Simulation summary

PBEsol predicts that OsRuAl$_4$ (110) (space group C2/m) (11.8 Å thick layer) has an avg. NN distance r$_{NN}$ of 2.550 angstrom, a film thickness t from the outermost nuclear positions of 10.73 angstrom and a shortest nearest-neighbor distance of 2.509 angstrom.
PBE predicts that an I substitutional on Se (site 1 of 2) in Zn₃SSeTe (space group No. 156) (1 out of 6) has a calculated largest gap near E$_F$ of 0.433 eV and a calculated highest occupied to lowest unoccupied eigenvalue gap of 0.000 eV.
PBE+D3(BJ) predicts that a sheet of CuSn3O4 (space group Pmm2) (2 layers) (remark: doubtful) has an electron work function of 4.58 eV.
HSE03 predicts that Ba$_2$FeNbO$_6$ (barium iron niobate) (space group P4/mmm) (remark: not the ground state) has a largest atomic spin magnetic moment of 4.007 μ_B.
r²SCAN gives a neutral B vacancy in NiB (space group Cmcm) (24-atom cell) an average DOS within approximately ±0.4 eV of the Fermi level of 0.330 states/eV per atom.
PBEsol predicts that In$_2$AlGaO$_6$ (space group Cm) (remark: doubtful) has a direction-averaged hole mass m$_h$ (harmonic mean) of 8.739 m_e.
PBEsol predicts that Au$_2$Cu (space group P-3m1) has a formation energy from the elements of 0.00 eV per atom.
PBE predicts that LaCu$_2$ (space group P6/mmm) has an average DOS within approximately ±0.4 eV of the Fermi level of 0.649 states/eV per atom.
PBE predicts that Te substituting for As in Al5P4As (space group I-4) (1 in 4) has a cell length a of 8.792 angstrom, a c-axis lattice parameter of 5.572 angstrom, a ⟨d⟩ from the doped site to its 4 NNs of 2.697 angstrom and a per-atom volume change ΔV/V$_0$ of 0.816 %.
revTPSS gives Cd substituting for Li in Li2SiO3 (space group Cmc21) (1 in 12) a calculated largest gap near E$_F$ of 3.641 eV and a calculated highest occupied to lowest unoccupied eigenvalue gap of 0.000 eV.
LDA predicts that a (110)-oriented film of Li$_2$AgPb (film thickness ~9 Å) has an average DOS within approximately ±0.2 eV of the Fermi level of 0.389 states/eV per atom.
LAK predicts that scandium replacing niobium (Sc$_\text{Nb}$) in NbMoSe$_3$Te (space group P3m1) (1/4 substitution) (remark: doubtful: the average over energy may be far from the value at the Fermi level itself, and can even change the other way) has an average DOS within approximately ±0.4 eV of the Fermi level of 0.273 states/eV per atom.